Calculated properties

At the LDA+U level, Ba2PbTi3O9 (Cmm2) (remark: doubtful: this method may have relaxed the cell to another structure than the given one) shows a volume per atom of 12.3 Å^3/atom.
According to DFT (PBE), a nanosheet of MoSe2 (molybdenum(IV) selenide) (on the lattice of MoS2) has a calculated band gap of 1.40 eV.
At the MACE-MPA-0 (machine-learned potential) level, In3Sb (Pmm2) shows a formation energy of 0.03 eV/atom.
At the PET-MAD-S 1.6 (machine-learned potential) level, CHf4N7Ti4 (Amm2) (at 20 GPa) shows a volume per atom of 10.0 Å^3/atom.
According to HSEsol, Na2Si2O5 (disodium disilicate) (P4/mmm) (-0.5% biaxial strain in the (100) plane) has a calculated minimum direct band gap of 4.322 eV.
At the r2SCAN+rVV10 level, ordered Ge0.5Sn0.5Se0.75S0.25 (I4/mmm) (at 1 GPa) shows a calculated band gap of 0.00 eV.
Experimentally, BN (P-6m2) has a = 2.504, c = 6.674 Å (α-BN, graphite type). Experimentally, BN (phase not stated) has a density of 2.25 g/cm³ (ceramic, 0 to 5% porosity). At the rVV10 level, BN (boron nitride) (P-6m2) shows a lattice parameter a of 2.516 Å, a unit cell dimension c of 6.628 Å, a volumetric mass density of 2.268 g/cm3, an average nearest-neighbor distance of 1.453 Å and a shortest interatomic distance involving B of 1.453 Å.
At the PET-MAD-S 1.6 (machine-learned potential) level, MgCd2S3 (P63mc) (-1% biaxial strain in the (10-10) plane) shows a strain energy per atom of 1.097 meV/atom and an average in-plane stress (tensile positive) of -0.739 GPa.
At the DFT (r2SCAN) level, Ba2Cu2LaNbO8 (P4/mmm) shows a formation energy of -2.64 eV/atom.
At the DFT (PBE) level, ordered Cs0.25K0.75Cl (R-3m) (-1.6% uniaxial strain along [11-20]) shows a calculated minimum direct band gap of 4.928 eV.
According to SevenNet-l3i5 (machine-learned potential), HfN3Zr2 (Immm) has a formation energy of -1.75 eV/atom.
According to HSE06@PBE, BiO6Sr2Ta (Amm2) has a calculated minimum direct band gap of 4.796 eV.
According to MACE-MPA-0 (machine-learned potential), Ta2WTiSi4 (Pmm2) has a volume per atom of 15.2 Å^3/atom.
According to DFT (PBE), Pb2Te3Zn (I4/mmm) (at 2 GPa) (remark: doubtful) has a DOS within ~0.2 eV of EF of 0.092 states/eV per atom.
At the DFT (PBE) level, ordered Sc0.5Al0.5N (P-6m2) (+4.5% shear strain between [1-100] and [0001]) shows an average electronic part of the relative permittivity of 6.146.
According to PET-OMAD-S (machine-learned potential), C3Si6Sn (Cm) has a volume per atom of 13.7 Å^3/atom.
At the PET-OMat-S (machine-learned potential) level, Co3Ni2Si10 (C2/m) (-2% uniaxial strain along [001]) shows a strain energy per atom of 2.912 meV/atom and a σ_uniaxial (tensile > 0) of -3.686 GPa.
At the DFT (PBEsol) level, ZrNbCN (P4/mmm) (+3.6% biaxial strain in the (001) plane, other dimensions held) (remark: without LO-TO splitting) shows a highest Γ-point phonon frequency of 607 1/cm.
At the DFT (PBE) level, a nanosheet of ZrTe5 (zirconium pentatelluride) (+2.25% biaxial strain in its plane) shows a strain energy per atom of 8.706 meV/atom and a mean normal membrane stress (tension positive) of 1.344 N/m.
At the r2SCAN+rVV10 level, ordered Ga2S1.5Te1.5 (C2/m) shows an average Ga-site bond length (first coordination sphere) of 2.594 Å.
At the PET-MAD-S 1.6 (machine-learned potential) level, CuLa4LiO8 (Cmmm) (+1.6% uniaxial strain along [100]) shows a strain energy per atom of 1.688 meV/atom and a σ_uniaxial (tensile > 0) of 2.609 GPa.
When Se (P3121) is measured, a = 4.364, c = 4.959 Å (hexagonal, 299 K, X-ray diffraction) and the density is 4.79 g/cm³ (hexagonal (metallic)). At the PBE+D3(BJ) level, Se (elemental selenium) (P3_121) shows a lattice parameter a of 4.059 Å, a unit cell dimension c of 5.135 Å, a volumetric mass density of 5.368 g/cm3, an average nearest-neighbor distance of 2.445 Å, a shortest Se–neighbor distance in the first coordination shell of 2.445 Å and a longest center-to-vertex distance in the Se coordination polyhedron of 2.445 Å.
At the DFT (LDA) level, ordered PdGe0.5Si0.5 (Pmn2_1) (+0.75% biaxial strain in the (001) plane) shows a volume per atom of 15.1 Å^3/atom.
According to rev-vdW-DF2, ReTaTe4 (P-3m1) (at 6 GPa) has a lattice parameter a of 3.549 Å, a unit cell dimension c of 25.80 Å, a volumetric mass density of 10.36 g/cm3, an average nearest-neighbor distance of 2.720 Å and a mean Te-site bond distance (CN = 3) of 2.721 Å.